DFT (PBEsol) run on Q³ α-cristobalite SiO2(101) surface (4.9 SiOH nm⁻²), band of the bend of OH bonded to Hf (mixed with the Hf-O stretch of OH bonded to Hf; torsion of OH bonded to Si; the lower in wavenumber of 2 such; one mode per cell) at the reacting site before the step O-HfCl(OH)2* + H2O → O-Hf(OH)3* + HCl (earlier: HfCl4 binds at O-H and loses Cl as HCl, then H2O replaces the grafted group's Cl with OH, releasing HCl (twice)), 1.6 nm² cell (remark: not checked against measurements; rough, from few k-points) finished: in-plane IR intensity per cell (x + y) = 100 km/mol
r2SCAN+rVV10 on r2SCAN geometries run on reconstructed m-HfO2(001) (initially bare) with 5.7 per nm² of O→2 Cl substitutions, recoil ejection of HfCl4 from the surface, kick along the outward normal to the group HfCl4 as a whole with ligands that it shared with its neighbours, which has 1 Hf-O and 2 Cl-Hf bonds to the surface and whose Hf lies 1.98 Å below the highest atom, 1.06 nm² cell at 0 K (remark: not checked against measurements) finished: energy required to fully detach neutral HfCl4 without re-optimisation of either fragment = 4.81 eV